{"formula": "LuAg₂", "sg": "P6/mmm, hexagonal", "xc": "GGA-PBEsol", "Debye temperature derived from elastic moduli [K]": 188.9}
{"formula": "MgAg₂HfSe₄", "sg": "I4̄, tetragonal", "xc": "GGA-PBEsol", "Debye temperature derived from elastic moduli [K]": 146.9}
{"formula": "CrV₂ZnN", "sg": "P4/mmm, tetragonal", "case": "lattice parameters set to CrFe₂ZnN values", "xc": "GGA-PBEsol", "Debye temperature derived from elastic moduli [K]": 520.2}
{"formula": "ZrPtGe", "sg": "Pnma, orthorhombic", "xc": "r²SCAN", "Debye temperature derived from elastic moduli [K]": 356.7}
{"formula": "Sr₂Ca₃Ir₂", "sg": "C2/m, monoclinic", "xc": "r²SCAN", "Debye temperature derived from elastic moduli [K]": 195.5}
{"formula": "Zr2Ti2Hg", "sg": "Cmmm", "xc": "r²SCAN", "Debye temperature derived from elastic moduli [K]": 271.6}
{"formula": "Y₃Te₂Se₂", "sg": "C2/m, monoclinic", "xc": "r²SCAN", "Debye temperature derived from elastic moduli [K]": 250.4}
{"formula": "MgBeSi₂P₄", "sg": "I4̄, tetragonal", "xc": "r²SCAN", "Debye temperature derived from elastic moduli [K]": 584.6}
{"formula": "PdPb", "sg": "Cmcm", "xc": "AM05", "Debye temperature derived from elastic moduli [K]": 166.6}
{"formula": "FePd", "sg": "R3̄m, rhombohedral", "xc": "MACE-MPA-0 (machine-learned potential)", "Debye temperature derived from elastic moduli [K]": 357.7}
{"formula": "Mg₂Pt₉Ir", "sg": "P4/mmm, tetragonal", "xc": "GGA-PBEsol", "Debye temperature derived from elastic moduli [K]": 308.2}
{"formula": "Ba₂CoCuN₂", "sg": "Pmmm, orthorhombic", "xc": "PET-OMat-S (machine-learned potential)", "Debye temperature derived from elastic moduli [K]": 299.2}
{"formula": "Mg₃Cd₂ZnTe₆", "sg": "P3m1, trigonal", "xc": "r²SCAN", "Debye temperature derived from elastic moduli [K]": 183.1}
{"formula": "CaLa₂PbO₆", "sg": "R3̄, rhombohedral", "xc": "r²SCAN", "Debye temperature derived from elastic moduli [K]": 356.0}
{"formula": "TaRu₆Al₅", "sg": "Cmmm, orthorhombic", "xc": "GGA-PBEsol", "Debye temperature derived from elastic moduli [K]": 493.3}
{"formula": "V₆MoFe", "sg": "Pm3̄, cubic", "xc": "MACE-MPA-0 (machine-learned potential)", "Debye temperature derived from elastic moduli [K]": 376.2}